With r2SCAN, we obtain for W on Hf's site in monoclinic HfO2 [P21/c] (net spin 2 μB at charge -2 and 1 μB at charge -3, in a metastable form at charge -2) (remark: one charge is never the lowest (negative U); the same atoms are lower as another defect; one vibration describes it poorly; the host also self-traps holes; such values missed their lab check) an emission linewidth at 0 K for hole capture by the -3 charge state of 0.43 eV.
Calculations on the reaction SiCl2(g) + Cl* → SiCl3* (insertion in a surface bond) at a surface Si atom on Cl-terminated Si₀.₅Ge₀.₅(001)-(2×1), pseudomorphically strained to Si (−2.0%) (in-plane supercell area 2.36 nm²) with ωB97M-V//r²SCAN+rVV10 with a CCSD(T) cluster correction (remark: not checked against measurements; one random arrangement of the alloy) yield a barrier height referenced to the adsorbed state of 0.55 eV, an apparent activation energy (TS relative to the separated reactants) of 0.23 eV, an activation energy for the back reaction of 1.89 eV and an overall reaction barrier, maximum energy rise from any state to a subsequent state of 0.55 eV.
Calculations on the point defect Bᵢ in zinc blende SiC (lowest-energy structure on the migration pathway) with PBEsol (remark: not checked against measurements) yield a diagonal component of the isotropic elastic dipole tensor, P_11 = P_22 = P_33 (charge state +3, E_F at VBM, positive for lattice expansion) of 2.8 eV.
With optB88-vdW//rev-vdW-DF2, we obtain for Co(CH2CHCH2)(CO)2 adsorbed on Si-terminated CoSi2(111) (remark: the same calculation in rev-vdW-DF2 missed its lab check; some starts fell apart, so it may be short-lived) a formation energy w.r.t. Co(s) + CH₄(g) + H₂O(g) + H₂(g) of 5.44 eV.
Calculations on a free-standing 0.41 nm thick (11-20) film of Ru [P6₃/mmc] (at 300 K, for charge transport in the [11̄00] direction in a slab of 3 atomic planes) with PBEsol + non-self-consistent spin-orbit coupling on rescaled r²SCAN geometries (remark: not checked against measurements; functionals differ widely on its moments) yield a ballistic conductance per unit width for a Fermi level shift of -0.2 eV of 3.12 G₀/nm, a ballistic conductance per unit width for a Fermi level shift of -0.1 eV of 4.32 G₀/nm, a ballistic conductance per unit width for a Fermi level shift of +0.1 eV of 6.06 G₀/nm and a ballistic conductance per unit width for a Fermi level shift of +0.2 eV of 6.94 G₀/nm.
With PBEsol, we obtain for KTaO₃ with the perovskite structure (epitaxial (001) film, -2% in-plane biaxial strain, P4mm symmetry, axes a_pc ≤ b_pc) (remark: not checked against measurements) an avg. Ta polar shift ∥ a of 0.000 Å, an average polar shift of Ta in the b direction of 0.000 Å and an average c-axis polar displacement of tantalum atoms of 0.134 Å.
Calculations on Al(CH3)2Cl adsorbed on Al-terminated θ-CuAl2(001) precovered with 6.8 CH3 per nm² (1.46 nm² cell) with RPBE//rev-vdW-DF2 (remark: the same calculation in rev-vdW-DF2 missed its lab check on clean surfaces; the surface itself rearranges; it binds differently on the clean surface) yield an E_ads − E_ads(clean surface), positive if weaker of 0.73 eV.
Calculations on the Al(111)/wz-Al₀.₆₇Sc₀.₃₃N(0001)/Al(111) heterostructure under short-circuit conditions (8 cation planes thick, ordered alloy with zigzag chains of the rarer cation, fcc Al strained to fit the film, abrupt single-domain model, with 1/3 F added for each outermost cation at its top interface, polarized toward the top interface) with LDA on r²SCAN+rVV10 geometries (remark: the same calculation in HSE06 missed its lab check; an electrode reconstructed) yield an electron barrier Φ_e at the interface with negative bound polarization charge of 0.50 eV, an n-type Schottky barrier with polarisation pointing towards the interface of 0.40 eV, an E_F − E_V at the interface that the polarisation points away from of 2.17 eV and a hole SBH at the interface on the head side of the polarization vector of 2.27 eV.